crystal	symmetry	case	theory	remark	result
FePt6Ni	P4/mmm	biaxially strained by +2% in the (001) plane	PBEsol+SOC	-	magnetization M 0.59 μB/atom
Ta4Ir5P5	I-4	external pressure of 6 GPa	HSE	-	calculated bandgap energy 1.64 eV
MnAlPb	P4/nmm	-	GGA-PBEsol	-	density 8.823 g/cm^3; mean nearest-neighbour (NN) spacing 2.655 Å; cell parameter a 4.131 Å; cell length c 6.376 Å; average Pb-site bond length (9 nearest neighbors) 2.920 Å
NbCo2Ir	Fm-3m	constrained to the NbCo2Al lattice	DFT-LDA	-	density of electronic states g(E) within roughly 0.2 eV on either side of the Fermi level 1.947 states/eV per atom; mean magnitude of the group velocity on the Fermi surface 1.793 10⁵ m/s; spin polarization near E_F -64.04 %; largest on-site spin moment 0.727 μB
FeAsO4	I4_1/a	external pressure of 6 GPa	HSE	-	calculated bandgap energy 3.30 eV
Ca3Fe2O4Cl2	I4/mmm	-	BEEF-vdW	-	magnetization M 0.60 μB/atom
Co2Pd2GeSi	P4mm	-	HSE	doubtful; without LO-TO splitting	highest Γ-point phonon frequency 353 cm^-1
NiAg2Cu2Al5	Cm	-	HSE	-	calculated bandgap energy 0.00 eV